Compound; Symmetry; Case; Method; Remark; Result
Zr3Zn3C; Fd-3m; neutral C vacancy, carbon chemical potential at its upper limit; r2SCAN meta-GGA; -; energy of formation 2.47 eV
Ca2W2N5; C2/m; single molybdenum impurity atom; r2SCAN meta-GGA; it replaces W; "E_sol at the solubility limit 0.11 eV; volume change ΔV -0.2 Å³ per solute atom"
(010) Sr2Pd3P3 surface; Immm; Sr2Pd3P3 termination above Sr2Pd3P3; r2SCAN meta-GGA; -; surface energy 1.19 J m⁻²
(100) Cu2ZnSnTe2Se2 surface; C2; half a layer of Cu termination above TeSe; r2SCAN+rVV10; -; outward displacement of the outermost Cu atoms relative to the slab centre -1.20 Å
(10-10) Sc7Cl12 surface; R3; Cl termination above Cl, Cl, Sc (out of ScCl), Cl, Sc, Cl, ScCl and Sc and, on the other side, Cl termination above Cl, Cl (out of ScCl), Sc, Cl, Sc, Cl, Cl, Sc and Sc; r2SCAN meta-GGA; -; "mean specific surface energy 0.22 J m⁻²; mean tensile surface stress τ (in-plane average) -0.1 N/m"
(001) alpha-Co3Sn2 surface; -; Sn termination above 3 Co; r2SCAN meta-GGA; -; outward displacement of the outermost Sn atoms relative to the slab centre -0.02 Å
zinc-blende boron monoarsenide; -; complex formed by a Si atom occupying a B lattice site and an As antisite on the B site; r2SCAN meta-GGA; -; "(3+/2+) level relative to the valence band maximum 0.07 eV; (2+/+) level relative to the valence band maximum 0.55 eV; (+/0) level relative to the valence band maximum 1.08 eV; (0/−) level relative to the valence band maximum 1.28 eV"
(001) GdCoSi3 surface; I4mm; Co termination above 2 Si and, on the other side, Gd termination above Si; r2SCAN meta-GGA; -; "mean specific surface energy 1.89 J m⁻²; mean tensile surface stress τ (in-plane average) 0.4 N/m"